Calculated properties

Formula; Space group; Case; Theory; Remark; Result
Sr3ZnN; R-3m; Zn-site Mg (MgZn), 1 of 7 replaced; r2SCAN; -; "lattice constant a 7.426 Å; lattice constant c 9.106 Å; mean distance from the doped site to its 12 nearest neighbours 3.758 Å; change in volume per atom 1.022 %"
Mn2SSe2; R-3m; isolated sheet, 1 monolayer; HSEsol; -; net magnetic moment 1.60 μB/atom
Sr2PdCu4Sb3; C222; Bi substituting for Sb (4-fold site), 1 in 9; r2SCAN; -; substitution energy 0.58 eV
HfSnSe2Te2; C2/m; (1 0 0)-oriented surface, 12.5 Å thick layer; TM; doubtful: it includes the strain energy of another functional's geometry; surface energy 0.06 J/m2
ScTi2VO6; R3; neutral Ti interstitial, 40-atom cell; r²SCAN+rVV10; doubtful; "density of states within about 0.4 eV of the Fermi level 0.291 states/eV per atom; spin polarisation near the Fermi level -66.16 %; net spin moment of the cell 4.028 μB; largest spin moment on one atom 2.036 μB"
Rb3NiO2; P4_2/mnm; (1 0 0)-oriented surface, 6.2 Å thick layer; HSE06; doubtful; electron affinity 1.26 eV
Sr3RuSb2O6; P-3m1; -; MACE-MPA-0 (machine-learned potential); -; highest zone-centre vibration of the computed cell 472.0 cm⁻¹
Ni7Al; Fm-3m; Al-site Zn (ZnAl), 1 of 4 replaced; r2SCAN; -; substitution energy 1.10 eV